First-principles data

[DFT-HSE06] HoAgSe2 (space group I-42d) (remark: 4f levels left out): calculated bandgap energy = 2.8 eV
[DFT-r2SCAN] TlBC4N4 (space group I4_1/a): calculated bandgap energy = 5.4 eV
[DFT-r2SCAN] WRe2Al (space group Fm-3m): calculated bandgap energy = 0.0 eV
[r²SCAN+U] Pb2FeOsO6 (space group I4/m): calculated bandgap energy = 0.8 eV
[r²SCAN+rVV10] PbU2O4Br4 (space group C2/m): calculated bandgap energy = 1.0 eV
[DFT-HSE06] KPbSb (space group P6_3mc): calculated bandgap energy = 0.6 eV
[DFT-r2SCAN] Sc2AlB2 (space group Cmmm): calculated bandgap energy = 0.0 eV
[DFT-HSE06] Pb2ZnF6 (space group Fmm2): calculated bandgap energy = 6.1 eV